DFT results

[TASK] substitutional Ga on the Al site near the interface of Al2O3 on GaN(0001), 3.1 Å from the N-face GaN (000-1) interface (interface 2) into the amorphous Al2O3, bonded to 4 O (remark: one site in one model; shallow levels aren't counted): q (E_VBM ≤ EF ≤ E_CBM, GaN) = 0.00 e